DFT results

Q: What does DD-r²SCAN give for interstitial Ir in beta-Si3N4 (P63/m) (net spin 1 μB at charge 0 and 0 μB at charge -1)?
A: The transition level above valence band (0/-1) is 4.01 eV and the transition level below conduction band (0/-1) is 2.94 eV.

Task: estimate the HSE result for interstitial Cr in Ta3N5 (Cmcm) (remark: a lower state may be missing; less sure for a partly filled d or f shell; this method missed its lab check).
Answer: transition level above valence band (+3/+2) 0.86 eV, transition level below conduction band (+3/+2) 1.41 eV, transition level above valence band (+2/+1) 2.26 eV and transition level below conduction band (+2/+1) 0.01 eV

Task: estimate the HSE result for the phosphorus interstitial (P(i)) in 2H-WSe2 (remark: a lower state may be missing; this method missed its lab check).
Answer: transition level above valence band (0/-1) 0.38 eV and transition level below conduction band (0/-1) 1.14 eV

Task: estimate the HSE result for the hydrogen–hydrogen complex (H(i)–H(i)) in alpha-quartz GeO2 (P3_121) (lowest-energy configuration for each charge state) (remark: the pair may not be bound; not checked against measurements).
Answer: transition level above valence band (+2/0) 3.54 eV, pressure coefficient of the transition level's height above the valence band (+2/0) 59 meV/GPa and pressure coefficient of the transition level's depth below the conduction band (+2/0) -3 meV/GPa

Q: What does r²SCAN give for copper incorporated on the zinc sublattice (Cu(Zn)) in wurtzite ZnO (P6_3mc) (lowest-energy configuration for each charge state) (remark: not checked against measurements)?
A: The transition level above valence band (+1/0) is 0.08 eV, the pressure coefficient of the transition level's height above the valence band (+1/0) is -3 meV/GPa and the pressure coefficient of the transition level's depth below the conduction band (+1/0) is 13 meV/GPa.

Q: What does G0W0 from r²SCAN + r²SCAN relaxation energies give for antimony incorporated on the calcium sublattice (Sb(Ca)) in CaF2 (Fm-3m) (remark: the host's gap may be too narrow; not converged with the cell's size; not checked against measurements)?
A: The transition level above valence band (+1/-1) is 8.22 eV and the transition level above valence band (-1/-2) is 8.81 eV.

Q: What does HSE give for Sn on Si's site in free-standing monolayer WSi2N4 (remark: such values missed their lab check)?
A: The transition level above valence band (0/-1) is 0.91 eV, the transition level below conduction band (0/-1) is 1.73 eV and the transition level relative to the vacuum level (0/-1) is -4.57 eV.

Q: What does DD-r²SCAN give for the vacancy–aluminum complex (V(O)–Al(Ga)) in InGaZnO4 (P2/m) (ordered-cation cell, O site, neighbours 2 Ga + 2 Zn, d_avg = 1.99 Å, M = 1 μB (q = +1), M = 0 μB (q = 0), metastable at q = +1) (remark: one charge is never the lowest (negative U); the pair isn't bound at some charges)?
A: The transition level above valence band (+1/0) is 2.86 eV and the transition level below conduction band (+1/0) is 1.22 eV.

Task: estimate the HSE result for the carbon–nitrogen complex (C(i)–N(C)) in cubic diamond (C) (lowest-energy configuration for each charge state).
Answer: transition level above valence band (0/-1) 4.02 eV, pressure coefficient of the transition level's height above the valence band (0/-1) 1 meV/GPa and pressure coefficient of the transition level's depth below the conduction band (0/-1) 4 meV/GPa

Task: estimate the PBEsol on r²SCAN geometries result for one Ru atom inserted into an a-C:H network containing 36% hydrogen (cell average, taking the minimum-energy configuration from each cell) (remark: not checked against measurements; the glass is a bond-switching model; inside a band).
Answer: transition level above valence band (+2/+1) -0.91 eV

Task: estimate the DD-RSH-CAM result for iodine incorporated on the germanium sublattice (I(Ge)) in zincblende Ge0.5Si0.5 (remark: a charge may not be stable).
Answer: transition level above valence band (+2/+1) 0.26 eV, transition level below conduction band (+2/+1) 0.75 eV, transition level above valence band (+1/0) 0.84 eV, transition level below conduction band (+1/0) 0.17 eV, transition level above valence band (0/-1) 0.95 eV and transition level below conduction band (0/-1) 0.06 eV

Task: estimate the r²SCAN with HSE06 band edges + a polaron self-interaction correction result for potassium incorporated on the hafnium sublattice (K(Hf)) in polar orthorhombic HfO2 (Pca2_1) (remark: a charge may not be stable; the host's gap may be too narrow; the carriers probably lie mostly on the host's atoms).
Answer: transition level above valence band (-2/-3) 1.78 eV and transition level below conduction band (-2/-3) 4.30 eV